Task: estimate the DFT-r2SCAN result for monoclinic Mg₂Pb₅S₅Se₂ (Cm).
Answer: onset of strong absorption (10 per μm) 2.321 eV, reflectance at 589 nm 37.02 %, refractive index at 589 nm 4.094, extinction coefficient at 589 nm 0.235, refractive index at 193 nm 1.202 and extinction coefficient at 193 nm 1.604